tetragonal AuIrTi4 [P4/mmm]
functional: DFT (PBEsol)
cell volume per atom: 16 Å³ per atom

cubic TiSr6O8 [Fm-3m]
functional: SevenNet-l3i5+D3(BJ) (machine-learned potential)
cell volume per atom: 17 Å³ per atom

orthorhombic NiCoPdIrSi2 [Pmm2]
functional: SevenNet-l3i5 (machine-learned potential)
cell volume per atom: 13 Å³ per atom

tetragonal AuIrSr4 [P4/mmm]
functional: DFT (PBEsol)
cell volume per atom: 33 Å³ per atom